According to PBEsol on HSE06 geometries, the complex formed by magnesium substituting for hafnium and tantalum substituting for hafnium (MgHf–TaHf) in HfO₂ (Pca2₁) (charge 0, spin 1/2, about C1 symmetry, nucleus: Hf with 7 O at 2.01 to 2.24 Å, 2.24 Å from the atom with the most spin) (remark: this charge is never the stable one; the electron may be partly the host's own) has an atomic spin population (Voronoi partitioning) of -0.010 electrons.